Simulation summary

C2/m NbTe2(20-1) on Pnma MoO3(100)
functional: r2SCAN+rVV10 with HSE06 band edges
remark: this method failed a lab check: a barrier's change between two metals on one substrate
Ec − EF at the interface: 0.29 eV
EF − Ev at the interface: 2.91 eV

AlP0.6875As0.3125/Ga0.5625Al0.4375As heterojunction, (001) orientation, at the in-plane lattice constant of GaAs
functional: HSE06 with spin–orbit coupling
barrier height for electrons going from the first layer to the second layer: 0.582 eV
barrier height for holes going from the first layer to the second layer: -0.547 eV
calculated energy gap of the first layer: 1.880 eV
calculated energy gap of the second layer: 1.916 eV

CdZnTe2(110)/VIr3 interface
functional: r2SCAN meta-GGA
interfacial energy: 1.44 J m-2

Ge substituting for Si at the C49-TiSi2(131)/Si(111) interface, 1.3×10¹⁴ cm⁻²
functional: HSE06 hybrid DFT
remark: an idealized interface; the same calculation in r2SCAN failed its lab check
relative energy E_rel on an interior Si lattice site (main interface site taken as zero): 0.05 eV
energy at the substitutional site in the third Si atomic layer relative to the main interface site: 0.01 eV
relative energy when substituting for Si in the first Si atomic layer (main interface site = 0): 0.00 eV
E_bulk − E_interface for a substitutional dopant on the Si site of C49-TiSi2, with E_interface taken at the main interface site: 0.35 eV

Ni(001) on LiYF4(112) (scheelite structure)
functional: r2SCAN+rVV10
remark: this method failed a lab check: a work of adhesion's change between two substrates
ideal work of separation: 0.70 J m-2
adhesion energy Wad (capped at twice the metal's surface energy): 0.70 J m-2
equilibrium wetting angle θeq: 139 °

largely disordered TlZn/a-ZrO2, with 7 interfacial O atoms per nm²
functional: r2SCAN with HSE06 band edges
remark: a learned potential made the glass; doubtful
EF − Ev at the interface: 3.001 eV

P-31c Ti3O(10-10) on F-43m ZnS(110)
functional: r2SCAN+rVV10
remark: this method failed a lab check: work of separation
ideal work of separation: 2.29 J m-2

crystalline CdW/a-ZrO2
functional: r2SCAN meta-GGA
remark: a learned potential made the glass; this method failed its lab check
effective metal work function: 3.648 eV

AlGaSb2(110)/IrSn interface
functional: r2SCAN meta-GGA
interfacial energy: 0.23 J m-2

I4/mmm TiAl3(112)/4H SiC(11-20) interface
functional: r2SCAN+rVV10
minimum interfacial distance: 2.06 Å
dipole potential step across the interface: -0.82 eV

P-3m1 La2O3(0001)/P63/mmc SrIn2P2(0001) interface
functional: r2SCAN+rVV10
ideal work of separation: 0.50 J m-2
minimum interfacial distance: 2.17 Å
dipole potential step across the interface: -2.35 eV

In2Se3-oct on PtSe2
functional: HSE06 with r2SCAN's spin-orbit shift
calculated energy gap of the bottom layer: 1.741 eV
calculated energy gap of the top layer: 1.504 eV